Computed values

[PBEsol ΔSCF on r²SCAN+rVV10 geometries] dehydrated amorphous SiO2 surface exposing strained silicon atoms and bearing 1.4 free OH groups per square nanometer, N atom (in C9H17N2Zr; bonded to 2 C and Zr; N-C 1.44 to 1.45 Å, N-Zr 2.05 Å) of reacted ZrCp(NMe2)3 (split into C9H17N2Zr (on O) and C2H6N (on Si)), surface coverage 0.69 nm⁻² (remark: not checked against measurements; one small patch, and a learned potential made the glass; the surface is metastable, as it has a lower form; other products may be lower): N 1s XPS peak shift on the binding-energy scale, referenced to the N site bonded to 2 C and Zr in the gas-phase ZrCp(NMe2)3 precursor = 0.30 eV